Calculated properties

Formula & Symmetry & Functional & net spin moment [Bohr magnetons per atom] \\
\hline
hexagonal CsCuTe & P6$_{3}$/mmc & DFT-HSE06 & 0.00 \\
tetragonal SrNiRhSi$_{2}$ & I$\bar{4}$m2 & DFT-r2SCAN & 0.00 \\